Relaxed structures from a DFT study of Ba on Al's site in InAl3As4 (P-43m)

They can include metastable forms and reference structures, such as a clean host or a free molecule. Learned potentials proposed many of the starting structures, and made any amorphous part.

A periodic cell (Al35As48BaIn12, atomic moments summing to 0.5 μB), relaxed in r2SCAN:
96
Lattice="5.7807 11.5614 5.7807 5.7807 5.7807 -11.5614 -5.7807 11.5614 -5.7807" pbc="T T T"
Al 0.001 14.474 -14.458
As 1.499 15.874 -13.082
As 2.013 22.025 -12.605
Al 2.867 14.493 -11.577
In -0.043 17.373 -11.598
In 5.785 23.132 -11.554
Al 3.013 20.178 -11.45
As 3.731 10.506 -10.571
As 1.409 13.184 -10.089
As 4.285 15.83 -10.063
As -1.541 15.879 -10.067
As 1.504 18.823 -10.056
As 7.288 13.022 -10.037
As 4.336 21.622 -9.994
Ba 5.721 9.433 -8.667
Al -2.866 11.578 -8.687
Al 2.717 11.672 -8.698
Al 5.781 14.44 -8.676
Al -0.048 14.534 -8.682
Al 2.888 17.318 -8.671
Al 0.011 20.221 -8.674
Al 5.782 20.2 -8.678
Al 2.902 23.12 -8.653
As 7.224 21.622 -7.36
As 4.138 7.222 -7.256
As 1.505 10.047 -7.294
As 4.278 13.023 -7.311
As -1.479 13.095 -7.333
As 1.511 15.828 -7.277
As 7.28 15.824 -7.289
As 4.267 18.833 -7.301
As 1.501 21.618 -7.287
As 4.264 24.66 -7.294
Al 8.543 20.171 -5.905
Al 2.873 2.902 -5.776
In -0.01 5.809 -5.768
Al 2.848 8.602 -5.768
Al -2.881 8.683 -5.799
In -5.733 11.596 -5.753
In 0 11.583 -5.811
Al -2.86 14.392 -5.78
Al 2.89 14.422 -5.782
Al 8.695 14.484 -5.771
In 0.015 17.348 -5.776
In 5.766 17.329 -5.784
Al 2.905 20.232 -5.796
In 5.774 23.138 -5.809
In 5.793 11.656 -5.645
As 4.274 10.022 -4.297
As -1.477 10.062 -4.315
As -4.176 13.035 -4.293
As 1.511 13.051 -4.271
As -1.49 15.831 -4.28
As 4.263 15.82 -4.283
As 10.064 15.871 -4.274
As 7.276 18.826 -4.279
As 1.531 18.856 -4.284
As 4.285 21.626 -4.297
As 1.469 7.292 -4.223
As 7.32 13.151 -4.196
Al 2.865 5.776 -2.879
Al -0.009 8.712 -2.911
Al -2.864 11.546 -2.934
Al 2.89 11.528 -2.897
Al 0.011 14.448 -2.883
Al 2.891 17.334 -2.894
Al 8.628 17.303 -2.857
Al -2.723 17.433 -2.869
Al 5.78 20.234 -2.912
Al 0.079 20.294 -2.91
Al 5.746 14.468 -2.848
As -1.562 7.369 -1.583
As 1.505 4.243 -1.488
As 4.275 7.276 -1.512
As 1.513 10.037 -1.496
As -1.494 13.052 -1.513
As 4.244 13.054 -1.512
As 1.505 15.838 -1.5
As 7.232 15.826 -1.478
As 4.272 18.854 -1.526
As -1.404 18.96 -1.5
As 1.54 21.661 -1.512
In -0.001 5.887 -0.148
Al 2.897 8.644 0.003
In 0.016 11.556 -0.004
In 5.776 11.571 -0.009
Al 2.883 14.446 0.006
As 4.286 10.041 1.489
As 1.519 13.049 1.512
As 7.282 13.07 1.506
As 4.274 15.838 1.498
As 1.509 18.873 1.495
Al 2.901 11.53 2.883
Al 5.767 14.447 2.888
Al 2.872 17.338 2.859
As 4.276 13.043 4.265

A periodic cell (Al17As24BaIn6, charge +2, atomic moments summing to 0.5 μB), relaxed in r2SCAN with forces of up to 0.14 eV/Å left:
48
Lattice="-5.7807 -5.7807 5.7807 -5.7807 5.7807 5.7807 -5.7807 0 -11.5614" pbc="T T T"
As -10.085 -1.637 -7.251
As -7.69 0.95 -6.716
In -11.432 0.1 -5.896
In -11.458 -5.711 -5.707
Al -8.622 -2.927 -5.7
In -5.568 -0.119 -5.672
Al -8.797 2.864 -5.597
As -13.007 4.293 -4.274
As -7.215 -1.549 -4.228
As -9.973 -4.214 -4.147
As -10.129 1.462 -4.127
Al -5.775 2.864 -2.952
Al -8.558 -0.002 -2.877
Al -2.828 -0.018 -2.893
Ba -12.611 -2.82 -2.836
Al -11.603 2.914 -2.814
As -7.214 -4.301 -1.5
As -15.764 -1.493 -1.494
As -9.877 -1.512 -1.489
As -4.215 -1.508 -1.533
As -13.058 1.49 -1.467
As -7.197 1.504 -1.495
As -9.98 4.247 -1.54
Al -8.562 -2.915 0.004
In -11.501 -0.042 -0.034
In -5.679 0.003 -0.009
Al -8.597 2.888 -0.027
As -9.968 -4.256 1.521
As -13.037 -1.524 1.47
As -7.246 -1.443 1.481
As -10.006 1.512 1.454
As -4.167 1.535 1.538
As -7.227 4.293 1.474
Al -8.628 0.038 2.843
Al -5.871 -2.874 2.881
Al -2.963 -0.167 2.907
Al -14.375 0.002 2.888
Al -11.504 2.846 2.911
Al -5.728 2.95 2.857
As -10.085 -1.467 4.145
As -7.242 1.576 4.204
As -7.248 -4.3 4.301
Al -8.766 -2.888 5.605
In -11.498 -0.001 5.761
Al -8.607 2.933 5.758
As -7.776 -0.922 6.733
As -10.111 1.642 7.242
Al -8.807 0.211 8.684

A periodic cell (Al17As24BaIn6, charge +2, atomic moments summing to 0.5 μB), relaxed in r2SCAN with forces of up to 0.20 eV/Å left:
48
Lattice="-5.7807 -5.7807 5.7807 -5.7807 5.7807 5.7807 -5.7807 0 -11.5614" pbc="T T T"
As -9.991 4.183 -7.344
As -10.108 -1.583 -7.186
As -7.561 1.13 -6.901
Al -8.503 -2.873 -5.81
In -11.524 0.118 -5.809
In -5.594 -0.069 -5.685
Al -8.721 2.883 -5.665
As -9.538 -4.746 -4.626
As -7.243 -1.496 -4.235
As -10.061 1.475 -4.176
As -13.048 4.268 -4.229
Ba -11.849 -3.155 -3.503
Al -5.748 2.803 -2.909
Al -11.529 2.906 -2.857
Al -8.62 -0.017 -2.793
Al -2.847 -0.029 -2.847
As -7.243 -4.271 -1.487
As -9.975 -1.564 -1.525
As -4.248 -1.518 -1.494
As -12.986 1.459 -1.519
As -7.228 1.5 -1.468
As -9.979 4.246 -1.502
Al -8.625 -2.864 0
In -11.444 -0.076 -0.042
In -5.765 -0.052 0.003
Al -8.621 2.866 0.027
As -9.946 -4.281 1.54
As -12.943 -1.602 1.463
As -7.289 -1.479 1.539
As -10.049 1.508 1.485
As -4.254 1.474 1.52
As -7.254 4.277 1.522
Al -5.865 -2.859 2.936
Al -2.988 -0.114 2.92
Al -8.681 0.024 2.871
Al -11.512 2.861 2.903
Al -5.778 2.862 2.852
Al -14.225 -0.146 2.962
As -10.131 -1.464 4.191
As -7.313 1.547 4.263
As -7.273 -4.278 4.362
Al -8.852 -2.892 5.666
In -5.757 5.615 5.695
In -11.553 0.008 5.803
Al -8.678 2.908 5.812
As -7.808 -1.014 6.873
As -10.151 1.609 7.309
Al -8.806 0.161 8.732

A periodic cell (Al17As24BaIn6, charge +2, atomic moments summing to 0.5 μB), relaxed in r2SCAN with forces of up to 0.14 eV/Å left:
48
Lattice="-5.7807 -5.7807 5.7807 -5.7807 5.7807 5.7807 -5.7807 0 -11.5614" pbc="T T T"
As -9.973 4.19 -7.342
As -10.109 -1.613 -7.21
As -7.59 1.053 -6.842
Al -8.502 -2.868 -5.805
In -11.474 0.106 -5.832
In -5.564 -0.09 -5.675
Al -8.719 2.87 -5.666
As -9.572 -4.678 -4.564
As -7.226 -1.505 -4.23
As -10.059 1.468 -4.172
As -13.035 4.265 -4.244
Ba -12.063 -3.208 -3.429
Al -2.832 -0.038 -2.853
Al -5.767 2.794 -2.934
Al -11.54 2.897 -2.857
Al -8.619 -0.034 -2.804
As -9.994 -1.615 -1.577
As -7.222 -4.284 -1.491
As -4.234 -1.532 -1.509
As -12.987 1.454 -1.509
As -7.22 1.479 -1.473
As -9.972 4.227 -1.509
In -11.426 -0.089 -0.067
Al -8.622 -2.877 -0.025
In -5.73 -0.05 -0.001
Al -8.604 2.859 0.016
As -12.949 -1.585 1.443
As -9.934 -4.278 1.54
As -7.291 -1.474 1.507
As -10.031 1.494 1.465
As -4.219 1.482 1.526
As -7.24 4.273 1.51
Al -5.762 2.869 2.85
Al -5.878 -2.866 2.907
Al -2.983 -0.146 2.924
Al -8.668 0.02 2.863
Al -11.5 2.842 2.891
Al -14.225 -0.148 2.962
As -10.143 -1.473 4.156
As -7.29 1.538 4.249
As -7.261 -4.284 4.349
Al -8.856 -2.896 5.624
In -5.727 5.641 5.711
In -11.531 -0.001 5.797
Al -8.655 2.899 5.796
As -7.821 -0.974 6.797
As -10.137 1.611 7.299
Al -8.796 0.166 8.723

A periodic cell (Al17As24BaIn6, charge +2, net moment 1 μB), relaxed in HSE06 with forces of up to 0.11 eV/Å left:
48
Lattice="-5.7807 -5.7807 5.7807 -5.7807 5.7807 5.7807 -5.7807 0 -11.5614" pbc="T T T"
As -7.372 1.381 -7.31
As -10.06 4.197 -7.249
In -11.465 -0.013 -5.867
Al -8.688 -3.062 -5.791
In -5.873 -0.105 -5.847
Al -8.714 2.686 -5.793
In -11.529 5.758 -5.758
As -10.055 -4.325 -4.263
As -7.346 -1.587 -4.27
As -4.338 1.314 -4.253
As -13.048 4.227 -4.284
As -10.056 1.35 -4.147
Al -2.899 -0.118 -2.884
Al -11.559 2.842 -2.897
Al -5.828 -2.84 -2.823
Al -8.387 0.068 -2.802
Ba -11.42 -2.059 -2.589
As -4.278 -1.545 -1.451
As -12.989 1.39 -1.525
As -7.136 1.662 -1.506
As -10.063 4.239 -1.546
As -9.219 -1.129 -0.645
In -5.683 0.096 -0.053
Al -8.62 -3.367 0.019
Al -8.657 2.93 -0.034
In -11.536 0.117 0.258
As -7.51 -1.299 1.236
As -13.078 -1.62 1.393
As -4.234 1.482 1.545
As -7.264 4.24 1.495
As -10.037 1.683 1.596
Al -11.503 -2.857 2.766
Al -14.472 -0.1 2.773
Al -5.841 -3.022 2.868
Al -2.897 -0.103 2.892
Al -8.709 0.109 2.905
Al -5.755 2.887 2.865
As -7.326 -4.355 4.245
As -4.319 -1.638 4.213
As -10.035 -1.512 4.151
As -13.004 1.325 4.179
As -7.243 1.513 4.271
Al -8.79 -2.993 5.65
In -11.529 -0.121 5.741
Al -8.642 2.868 5.794
As -7.739 -1.165 6.86
As -10.12 1.498 7.22
Al -8.828 0.042 8.729

A periodic cell (Al17As24BaIn6, charge +1), relaxed in HSE06:
48
Lattice="-5.7807 -5.7807 5.7807 -5.7807 5.7807 5.7807 -5.7807 0 -11.5614" pbc="T T T"
As -10.069 -1.639 -7.248
As -7.671 0.938 -6.73
In -11.411 0.119 -5.903
Al -8.646 -2.977 -5.687
In -5.584 -0.158 -5.635
Al -8.756 2.87 -5.611
As -12.994 4.289 -4.301
As -10.037 -4.262 -4.185
As -7.273 -1.552 -4.2
As -10.097 1.471 -4.134
Ba -12.567 -2.854 -2.892
Al -2.841 -0.007 -2.893
Al -5.783 2.86 -2.947
Al -8.622 -0.032 -2.788
Al -11.599 2.906 -2.825
As -7.268 -4.285 -1.499
As -10.02 -1.559 -1.549
As -15.741 -1.541 -1.539
As -4.229 -1.5 -1.516
As -13.035 1.484 -1.456
As -7.208 1.508 -1.484
As -9.985 4.246 -1.54
Al -8.64 -2.841 -0.036
In -17.181 0.016 0.028
In -11.427 -0.031 -0.027
In -5.703 -0.002 0.001
Al -8.616 2.885 -0.009
As -9.975 -4.252 1.515
As -13.009 -1.507 1.468
As -7.267 -1.455 1.487
As -10.034 1.545 1.496
As -4.171 1.52 1.528
As -7.235 4.296 1.476
Al -14.406 0.006 2.846
Al -8.638 0.051 2.847
Al -5.729 2.932 2.836
Al -5.871 -2.871 2.888
Al -2.952 -0.175 2.891
Al -11.533 2.862 2.932
As -10.089 -1.462 4.159
As -7.242 1.578 4.21
As -7.233 -4.324 4.305
Al -8.759 -2.902 5.602
In -11.53 0.016 5.751
Al -8.619 2.927 5.765
As -7.762 -0.918 6.71
As -10.111 1.622 7.252
Al -8.777 0.195 8.688

A periodic cell (Al17As24BaIn6, charge +1), relaxed in HSE06:
48
Lattice="-5.7807 -5.7807 5.7807 -5.7807 5.7807 5.7807 -5.7807 0 -11.5614" pbc="T T T"
As -10.085 -1.644 -7.245
As -7.705 0.923 -6.718
In -11.417 0.119 -5.901
Al -8.637 -2.973 -5.701
In -5.58 -0.149 -5.642
Al -8.772 2.878 -5.608
As -12.997 4.288 -4.299
As -10.008 -4.285 -4.208
As -7.267 -1.541 -4.216
As -10.1 1.47 -4.133
Ba -12.45 -2.846 -2.882
Al -2.842 -0.011 -2.891
Al -5.785 2.864 -2.95
Al -8.609 -0.021 -2.795
Al -11.598 2.905 -2.826
As -7.267 -4.284 -1.5
As -15.752 -1.543 -1.543
As -9.981 -1.531 -1.514
As -4.232 -1.502 -1.516
As -13.037 1.483 -1.463
As -7.204 1.513 -1.482
As -9.984 4.247 -1.538
Al -8.623 -2.847 -0.017
In -17.191 0.012 0.021
In -11.436 -0.023 -0.02
In -5.706 -0.003 0
Al -8.616 2.884 -0.007
As -9.973 -4.254 1.518
As -13.013 -1.511 1.461
As -7.263 -1.448 1.497
As -10.037 1.548 1.498
As -4.179 1.517 1.526
As -7.237 4.298 1.474
Al -5.737 2.928 2.834
Al -5.873 -2.874 2.888
Al -2.969 -0.185 2.885
Al -14.394 -0.003 2.852
Al -8.644 0.053 2.85
Al -11.537 2.867 2.93
As -10.098 -1.463 4.156
As -7.244 1.574 4.216
As -7.239 -4.324 4.302
Al -8.773 -2.909 5.597
In -11.535 0.014 5.749
Al -8.621 2.926 5.766
As -7.785 -0.919 6.706
As -10.122 1.622 7.246
Al -8.79 0.196 8.69

A periodic cell (Al17As24BaIn6, charge -1), relaxed in HSE06:
48
Lattice="-5.7807 -5.7807 5.7807 -5.7807 5.7807 5.7807 -5.7807 0 -11.5614" pbc="T T T"
As -7.273 -1.505 -10.028
Al -8.739 -0.117 -8.588
As -10.016 4.239 -7.309
As -10.092 -1.625 -7.191
As -7.509 1.218 -7.043
Al -8.61 -2.984 -5.72
In -5.738 -0.085 -5.727
Al -8.75 2.784 -5.721
As -9.925 -4.388 -4.273
As -7.26 -1.545 -4.209
As -10.096 1.464 -4.159
Ba -11.998 -2.503 -3.026
Al -2.873 -0.021 -2.869
Al -5.775 -2.895 -2.826
Al -8.572 0.023 -2.809
Al -11.581 2.881 -2.845
As -7.262 -4.304 -1.479
As -4.254 -1.511 -1.468
As -13.031 1.457 -1.492
As -7.195 1.552 -1.487
As -10.022 4.252 -1.51
As -9.791 -1.4 -1.323
In -17.261 -0.035 0.03
In -11.473 -0.003 0.046
In -5.755 -0.003 0.033
Al -8.641 2.891 0.001
Al -8.57 -2.893 0.078
As -13.059 -1.565 1.433
As -10.01 -4.31 1.503
As -4.236 1.487 1.546
As -10.042 1.561 1.549
As -7.262 4.314 1.47
As -7.273 -1.45 1.584
Al -11.565 -2.908 2.794
Al -5.759 2.943 2.829
Al -14.377 -0.06 2.876
Al -8.665 0.053 2.928
Al -5.878 -2.855 2.982
As -10.127 -1.518 4.152
As -7.241 1.61 4.224
As -7.295 -4.323 4.34
Al -8.791 -2.892 5.686
In -5.737 0.086 5.711
In -11.49 0.005 5.768
Al -8.65 2.887 5.817
As -7.944 -0.865 6.644
As -10.18 1.642 7.324
Al -8.8 0.134 8.66

A periodic cell (Al17As24BaIn6, net moment 1 μB), relaxed in HSE06 with forces of up to 0.18 eV/Å left:
48
Lattice="-5.7807 -5.7807 5.7807 -5.7807 5.7807 5.7807 -5.7807 0 -11.5614" pbc="T T T"
As -10.088 -1.628 -7.243
As -7.707 0.975 -6.757
In -11.438 0.116 -5.879
Al -8.634 -2.955 -5.704
In -5.645 -0.123 -5.658
Al -8.766 2.863 -5.645
As -13.017 4.299 -4.279
As -9.987 -4.297 -4.224
As -7.255 -1.552 -4.193
As -10.101 1.495 -4.136
Al -2.865 -0.005 -2.882
Ba -12.351 -2.82 -2.849
Al -8.598 0.006 -2.811
Al -11.599 2.908 -2.827
As -7.275 -4.294 -1.48
As -15.768 -1.528 -1.542
As -9.933 -1.486 -1.478
As -4.245 -1.502 -1.497
As -13.043 1.491 -1.467
As -7.207 1.539 -1.486
As -10.002 4.261 -1.526
Al -8.615 -2.842 0.008
In -17.211 0.011 0.023
In -11.444 -0.004 -0.006
In -5.723 0.011 0.012
Al -8.632 2.898 -0.003
As -9.988 -4.257 1.513
As -13.022 -1.516 1.456
As -7.265 -1.447 1.527
As -4.201 1.526 1.531
As -10.039 1.56 1.523
As -7.254 4.309 1.48
Al -11.56 -2.899 2.827
Al -5.75 2.941 2.838
Al -5.874 -2.871 2.922
Al -2.965 -0.139 2.915
Al -14.396 -0.01 2.855
Al -8.644 0.062 2.878
Al -11.551 2.866 2.955
As -10.099 -1.468 4.162
As -7.239 1.594 4.223
As -7.268 -4.318 4.315
Al -8.766 -2.878 5.64
In -11.52 0.014 5.766
Al -8.629 2.923 5.786
As -7.777 -0.934 6.733
As -10.134 1.631 7.276
Al -8.778 0.175 8.67

A periodic cell (Al17As24BaIn6, charge +3), relaxed in HSE06 with forces of up to 0.12 eV/Å left:
48
Lattice="-5.7807 -5.7807 5.7807 -5.7807 5.7807 5.7807 -5.7807 0 -11.5614" pbc="T T T"
As -10.048 4.227 -7.259
As -7.666 1.04 -6.978
Al -8.721 -3.036 -5.777
In -5.681 -0.179 -5.792
In -11.462 -0.029 -5.846
In -11.498 -5.743 -5.746
Al -8.825 2.783 -5.676
As -7.337 -1.565 -4.301
As -4.28 1.37 -4.261
As -10.101 -4.233 -4.193
As -10.1 1.351 -4.113
Al -2.869 -0.118 -2.904
Al -11.596 2.858 -2.878
Al -5.796 -2.82 -2.848
Al -8.4 0.068 -2.817
Ba -11.749 -2.306 -2.249
As -9.997 4.219 -1.608
As -4.255 -1.528 -1.474
As -13.025 1.419 -1.506
As -7.113 1.657 -1.544
As -9.25 -1.134 -0.726
In -5.66 0.109 -0.079
Al -8.601 2.93 -0.058
Al -8.565 -3.346 -0.024
In -11.493 0.185 0.223
As -7.524 -1.275 1.165
As -13.035 -1.572 1.357
As -4.215 1.509 1.534
As -7.229 4.251 1.475
As -9.994 1.715 1.578
Al -14.455 -0.047 2.732
Al -5.855 -3.041 2.833
Al -11.494 -2.835 2.752
Al -2.987 -0.201 2.797
Al -8.69 0.112 2.877
Al -5.75 2.89 2.87
As -10.01 -1.505 4.127
As -12.964 1.336 4.139
As -7.318 -4.353 4.233
As -4.363 -1.664 4.207
As -7.224 1.496 4.262
Al -8.764 -2.97 5.632
In -11.499 -0.113 5.713
Al -8.622 2.87 5.757
As -7.682 -1.197 6.905
As -10.102 1.513 7.189
As -7.24 4.236 7.237
Al -8.814 0.071 8.706

A periodic cell (Al17As24BaIn6, charge +1, net moment 2 μB), relaxed in HSE06:
48
Lattice="-5.7807 -5.7807 5.7807 -5.7807 5.7807 5.7807 -5.7807 0 -11.5614" pbc="T T T"
As -10.017 4.24 -7.307
As -10.097 -1.666 -7.24
As -7.749 0.935 -6.767
In -11.45 0.058 -5.866
Al -8.646 -2.983 -5.711
In -5.587 -0.107 -5.725
Al -8.811 2.867 -5.627
As -7.255 -1.517 -4.27
As -13.028 4.275 -4.293
As -10.026 -4.275 -4.205
As -10.121 1.461 -4.139
Al -2.861 -0.025 -2.907
Al -8.547 0.037 -2.841
Al -11.618 2.891 -2.835
Ba -12.236 -2.68 -2.665
As -9.983 4.239 -1.572
As -7.26 -4.287 -1.535
As -4.243 -1.503 -1.513
As -13.05 1.457 -1.475
As -7.17 1.553 -1.507
As -9.813 -1.42 -1.433
Al -8.558 -2.863 0.008
In -17.237 0.019 0.04
In -11.422 0.01 -0.006
In -5.728 -0.004 -0.007
Al -8.615 2.889 -0.03
As -13.014 -1.523 1.415
As -9.971 -4.259 1.487
As -7.241 -1.454 1.529
As -4.219 1.502 1.533
As -10.02 1.567 1.504
As -7.247 4.287 1.47
Al -11.54 -2.89 2.801
Al -14.395 -0.008 2.815
Al -5.763 2.91 2.849
Al -5.873 -2.896 2.914
Al -3.001 -0.189 2.873
Al -8.644 0.048 2.859
Al -11.532 2.891 2.911
As -10.086 -1.472 4.152
As -7.257 1.548 4.25
As -7.273 -4.342 4.296
Al -8.791 -2.945 5.618
In -11.541 -0.003 5.731
Al -8.646 2.909 5.776
As -7.802 -1.007 6.754
As -10.146 1.601 7.247
Al -8.82 0.162 8.686

A periodic cell (Al17As24BaIn6, charge +1), relaxed in HSE06 with forces of up to 0.10 eV/Å left:
48
Lattice="-5.7807 -5.7807 5.7807 -5.7807 5.7807 5.7807 -5.7807 0 -11.5614" pbc="T T T"
As -10.069 -1.636 -7.235
As -7.71 0.925 -6.722
In -11.433 0.112 -5.906
Al -8.64 -2.976 -5.692
In -5.588 -0.156 -5.658
Al -8.786 2.878 -5.615
As -13.013 4.281 -4.298
As -10.036 -4.274 -4.203
As -7.254 -1.551 -4.213
As -10.106 1.46 -4.141
Al -2.857 -0.012 -2.899
Ba -12.424 -2.789 -2.808
Al -8.584 -0.006 -2.809
Al -11.607 2.896 -2.835
As -9.99 4.243 -1.556
As -7.265 -4.293 -1.513
As -15.766 -1.542 -1.537
As -9.942 -1.514 -1.52
As -4.243 -1.495 -1.51
As -13.037 1.472 -1.461
As -7.191 1.534 -1.501
Al -8.605 -2.847 -0.021
In -17.212 0.011 0.031
In -11.411 -0.017 -0.027
In -5.726 0 -0.003
Al -8.62 2.886 -0.02
As -13.001 -1.511 1.444
As -9.978 -4.253 1.495
As -7.255 -1.464 1.506
As -10.027 1.549 1.501
As -4.2 1.511 1.529
As -7.25 4.298 1.47
Al -11.54 -2.901 2.827
Al -14.403 -0.002 2.83
Al -5.752 2.93 2.835
Al -5.86 -2.876 2.906
Al -2.967 -0.165 2.876
Al -8.634 0.048 2.854
Al -11.53 2.866 2.931
As -10.071 -1.463 4.176
As -7.25 1.579 4.218
As -7.246 -4.332 4.301
Al -8.759 -2.933 5.629
In -11.544 0.007 5.744
Al -8.638 2.92 5.767
As -7.78 -0.933 6.718
As -10.13 1.608 7.249
Al -8.799 0.185 8.694

A periodic cell (Al17As24BaIn6, charge +2, net moment 3 μB), relaxed in HSE06:
48
Lattice="-5.7807 -5.7807 5.7807 -5.7807 5.7807 5.7807 -5.7807 0 -11.5614" pbc="T T T"
As -10.066 -1.67 -7.267
As -10.023 4.238 -7.295
As -7.702 0.959 -6.844
In -5.59 -0.132 -5.757
Al -8.666 -3.004 -5.718
Al -8.828 2.828 -5.657
As -7.233 -1.563 -4.296
As -13.01 4.246 -4.308
As -10.058 -4.236 -4.162
As -10.136 1.42 -4.165
Al -2.837 -0.055 -2.914
Al -8.474 0.066 -2.947
Al -11.604 2.873 -2.846
Ba -12.11 -2.47 -2.463
As -9.974 4.212 -1.583
As -4.217 -1.524 -1.519
As -13.065 1.443 -1.503
As -7.15 1.533 -1.516
As -9.579 -1.203 -1.179
In -5.695 -0.022 -0.018
Al -8.597 2.877 -0.047
Al -8.475 -2.992 0.062
In -17.24 0.031 0.06
In -11.528 0.073 0.085
As -13.043 -1.569 1.421
As -9.981 -4.304 1.485
As -7.21 -1.476 1.517
As -4.215 1.487 1.524
As -9.979 1.554 1.514
As -7.234 4.259 1.461
Al -11.518 -2.902 2.796
Al -2.977 -0.199 2.834
Al -14.419 -0.014 2.808
Al -5.751 2.893 2.849
Al -5.839 -2.931 2.905
Al -8.624 0.003 2.862
Al -11.51 2.881 2.916
As -10.064 -1.506 4.156
As -13.011 1.449 4.22
As -7.249 1.52 4.232
As -7.254 -4.361 4.279
Al -8.77 -2.986 5.615
In -11.519 -0.042 5.728
In -5.677 0.014 5.663
Al -8.623 2.881 5.763
As -7.758 -1.085 6.782
As -10.125 1.573 7.224
Al -8.828 0.123 8.666

A periodic cell (Al17As24BaIn6, charge +2, net moment 1 μB), relaxed in DD-RSH-CAM:
48
Lattice="-5.7807 -5.7807 5.7807 -5.7807 5.7807 5.7807 -5.7807 0 -11.5614" pbc="T T T"
As -7.369 1.389 -7.32
As -10.059 4.197 -7.247
In -5.874 -0.102 -5.85
In -11.462 -0.019 -5.865
Al -8.69 -3.064 -5.79
Al -8.714 2.683 -5.796
In -11.53 5.764 -5.757
As -10.06 -4.317 -4.253
As -7.349 -1.587 -4.271
As -4.339 1.313 -4.251
As -13.048 4.227 -4.284
As -10.054 1.35 -4.144
Al -2.9 -0.119 -2.882
Al -11.56 2.843 -2.898
Al -5.829 -2.839 -2.824
Al -8.387 0.066 -2.8
Ba -11.421 -2.045 -2.586
As -4.277 -1.548 -1.451
As -12.99 1.391 -1.526
As -7.136 1.664 -1.505
As -10.061 4.238 -1.549
As -9.216 -1.129 -0.646
Al -8.622 -3.371 0.016
In -5.683 0.094 -0.049
Al -8.658 2.93 -0.035
In -11.535 0.117 0.258
As -7.512 -1.306 1.24
As -13.082 -1.623 1.391
As -7.265 4.238 1.498
As -4.231 1.483 1.55
As -10.034 1.686 1.598
Al -11.504 -2.856 2.764
Al -14.473 -0.1 2.77
Al -5.845 -3.017 2.863
Al -2.896 -0.105 2.892
Al -8.707 0.107 2.905
Al -5.754 2.887 2.867
As -10.032 -1.516 4.148
As -7.327 -4.352 4.242
As -4.315 -1.643 4.209
As -13.004 1.323 4.175
As -7.242 1.512 4.272
Al -8.79 -2.995 5.652
In -11.526 -0.122 5.741
Al -8.641 2.866 5.794
As -7.742 -1.165 6.861
As -10.119 1.499 7.221
Al -8.827 0.041 8.73

A periodic cell (Al17As24BaIn6, charge +1), relaxed in DD-RSH-CAM:
48
Lattice="-5.7807 -5.7807 5.7807 -5.7807 5.7807 5.7807 -5.7807 0 -11.5614" pbc="T T T"
As -10.065 -1.645 -7.251
As -7.678 0.933 -6.724
In -11.404 0.117 -5.902
Al -8.648 -2.978 -5.684
In -5.579 -0.157 -5.636
Al -8.757 2.87 -5.611
As -12.994 4.289 -4.301
As -10.041 -4.253 -4.174
As -7.274 -1.551 -4.199
As -10.095 1.473 -4.129
Ba -12.581 -2.854 -2.892
Al -2.841 -0.007 -2.893
Al -5.785 2.86 -2.948
Al -8.623 -0.033 -2.788
Al -11.602 2.906 -2.824
As -10.024 -1.569 -1.56
As -7.269 -4.285 -1.5
As -15.737 -1.543 -1.541
As -4.227 -1.502 -1.519
As -13.038 1.485 -1.453
As -7.209 1.508 -1.485
As -9.982 4.243 -1.545
Al -8.641 -2.84 -0.039
In -17.176 0.018 0.03
In -11.424 -0.034 -0.031
In -5.7 -0.002 0.002
Al -8.616 2.885 -0.01
As -9.971 -4.247 1.517
As -13.01 -1.506 1.468
As -7.271 -1.456 1.486
As -10.033 1.547 1.496
As -4.166 1.523 1.532
As -7.237 4.295 1.476
Al -14.406 0.008 2.845
Al -8.638 0.052 2.847
Al -5.729 2.933 2.837
Al -5.874 -2.87 2.887
Al -2.95 -0.176 2.891
Al -11.533 2.862 2.932
As -10.087 -1.465 4.155
As -7.242 1.578 4.209
As -7.233 -4.325 4.305
Al -8.758 -2.903 5.602
In -11.527 0.016 5.752
Al -8.617 2.927 5.765
As -7.77 -0.912 6.704
As -10.109 1.626 7.254
Al -8.777 0.195 8.689

A periodic cell (Al17As24BaIn6, charge +1), relaxed in DD-RSH-CAM with forces of up to 0.19 eV/Å left:
48
Lattice="-5.7807 -5.7807 5.7807 -5.7807 5.7807 5.7807 -5.7807 0 -11.5614" pbc="T T T"
As -10.083 -1.654 -7.244
As -7.7 0.921 -6.714
In -11.404 0.118 -5.9
Al -8.645 -2.976 -5.69
In -5.573 -0.155 -5.636
Al -8.772 2.873 -5.599
As -12.994 4.29 -4.299
As -10.029 -4.259 -4.184
As -7.27 -1.546 -4.209
As -10.1 1.469 -4.121
Al -5.79 2.862 -2.951
Ba -12.466 -2.842 -2.887
Al -2.84 -0.007 -2.891
Al -8.619 -0.034 -2.789
Al -11.601 2.907 -2.821
As -7.27 -4.282 -1.503
As -10.01 -1.559 -1.543
As -15.739 -1.544 -1.543
As -4.227 -1.502 -1.519
As -13.039 1.485 -1.456
As -7.21 1.508 -1.485
As -9.978 4.243 -1.54
Al -8.636 -2.844 -0.032
In -17.175 0.019 0.029
In -11.427 -0.033 -0.028
In -5.703 -0.004 -0.001
Al -8.614 2.882 -0.006
As -9.971 -4.248 1.52
As -13.016 -1.506 1.465
As -7.27 -1.452 1.488
As -10.036 1.548 1.497
As -4.167 1.518 1.528
As -7.236 4.297 1.477
Al -14.404 0.005 2.848
Al -8.639 0.055 2.846
Al -5.73 2.93 2.834
Al -5.877 -2.873 2.884
Al -2.968 -0.192 2.891
Al -11.535 2.866 2.931
As -10.098 -1.46 4.147
As -7.239 1.575 4.213
As -7.235 -4.324 4.306
Al -8.773 -2.903 5.589
In -11.533 0.016 5.748
Al -8.616 2.928 5.764
As -7.783 -0.912 6.7
As -10.119 1.627 7.244
Al -8.787 0.204 8.688
